First-principles data

* clean C54-TiSi2(001), surface Ti atom (bonded to 7 Si, and to O of the adsorbate; 0.1 Å above the adsorbate-free surface's top heavy atom; one of 2 alike) beside intact adsorbed RuO4, coverage 0.64 × 10¹⁴ cm⁻²: RPBE ΔSCF on r2SCAN+rVV10 geometries (remark: its lab check passed, but had no case like this; the thin slab distorts; the surface is metastable, as it has a lower form; partly dissociated, with a bond stretched by over 18%; at best metastable, as a reacted form is lower; a bond of the surface opens) Ti 2p3/2 relative binding energy (substrate line set to zero) 0.75 eV
* bare TiN (100) substrate, surface Ti atom (bonded to 5 N, and to N of the adsorbate; level with the adsorbate-free surface's top heavy atom; one of 2 alike) beside intact adsorbed Hf(NMe2)4, coverage 0.86 × 10¹⁴ cm⁻²: r2SCAN ΔSCF on r2SCAN+rVV10 geometries (remark: its lab check passed, but had no case like this) Ti 2p3/2 relative binding energy (substrate line set to zero) 0.19 eV, initial-state contribution to the substrate-referenced titanium 2p3/2 binding-energy shift 0.28 eV, Ti 2p3/2 XPS shift due to final-state effects, measured from the substrate's own peak -0.09 eV
* amorphous Al2O3 with 7.2 OH per nm², Ti atom (bonded to 4 O, and to O of the surface) of intact adsorbed Ti(OMe)4, coverage 0.90 per nm²: HSE06 ΔSCF on r2SCAN+rVV10 geometries (remark: not checked against measurements; one small patch, and a learned potential made the glass; the surface is metastable, as it has a lower form; less sure, as electrons probably drifted into a level that the hole pulls down; less sure for a transition metal in a compound) core-level Ti 2p3/2 binding-energy shift (relative to Ti bonded to 4 O in gaseous Ti(OMe)4) 0.42 eV
* anatase TiO2(001) hydroxylated to 4.7 terminal OH groups/nm², Ti atom (in C9H21O6Ti; bonded to 3 O, and to 2 O of the surface) of the adsorbed product of the step O-Ti(OiPr)3* + O3 → O-Ti(OiPr)2(OCMe2-OOOH)* (earlier: Ti(OiPr)4 binds at O-H and loses OiPr as iPrOH), coverage 0.78 × 10¹⁴ cm⁻²: HSE06 ΔSCF on r2SCAN+rVV10 geometries (remark: not checked against measurements; the real surface's full reconstruction is left out; the product may have lower forms; less sure for a transition metal in a compound) core-level Ti 2p3/2 binding-energy shift (relative to Ti bonded to 4 O in gaseous Ti(OiPr)4) 0.40 eV
* bare CoSi2(111), ending in a Si-Co-Si trilayer, Ti atom (bonded to 4 F, and to Co of the surface) of intact adsorbed TiF4, coverage 0.91 per nm²: PBEsol ΔSCF on r2SCAN+rVV10 geometries (remark: not checked against measurements; less sure for a transition metal in a compound) XPS chemical shift of Ti 2p3/2 vs. Ti bonded to 4 F in TiF4(g) (adsorbate-free surface work function added) -5.91 eV
* adsorbate-free W (110) facet, Ti atom (in C6H18N3Ti; bonded to 3 N, and to 2 W of the surface) of the adsorbed product of the step Ti(NMe2)4 → Ti(NMe2)3* + NMe2*, coverage 0.88 × 10¹⁴ cm⁻²: r2SCAN ΔSCF on r2SCAN+rVV10 geometries (remark: not checked against measurements; the product may have lower forms; less sure for a transition metal in a compound) core-level Ti 2p3/2 binding-energy shift (relative to Ti bonded to 4 N in gaseous Ti(NMe2)4, after adding the adsorbate-free surface's work function) -1.33 eV, initial-state part of the Ti 2p3/2 shift (relative to Ti bonded to 4 N in gaseous Ti(NMe2)4, after adding the adsorbate-free surface's work function) 1.56 eV, final-state (screening) part of the Ti 2p3/2 shift (relative to Ti bonded to 4 N in gaseous Ti(NMe2)4, after adding the adsorbate-free surface's work function) -2.89 eV
* Ir(111) slab with a p(2×2) array of O adatoms in threefold fcc positions (¼ monolayer), Ti atom (bonded to 4 N, and to O of the surface) of intact adsorbed Ti(NMe2)4, coverage 0.98 × 10¹⁴ cm⁻²: RPBE ΔSCF on r2SCAN+rVV10 geometries (remark: not checked against measurements; partly dissociated, with a bond stretched by over 18%; less sure for a transition metal in a compound) core-level Ti 2p3/2 binding-energy shift (relative to Ti bonded to 4 N in gaseous Ti(NMe2)4, after adding the adsorbate-free surface's work function) 0.26 eV
* gaseous tetramethoxotitanium (Ti(OMe)4), Ti atom (bonded to 4 O), isolated molecule: r2SCAN ΔSCF on r2SCAN+rVV10 geometries (remark: less sure for a transition metal in a compound) EB(Ti 2p3/2) − EB(Ti 2p3/2 of Ti bonded to 4 Cl in gas-phase TiCl4) -2.31 eV, Ti 2p3/2 CLS in the initial-state approximation, relative to Ti bonded to 4 Cl in an isolated TiCl4 molecule -2.59 eV, screening contribution to the Ti 2p3/2 binding energy shift with respect to Ti bound to 4 Cl atoms in gaseous TiCl4 0.28 eV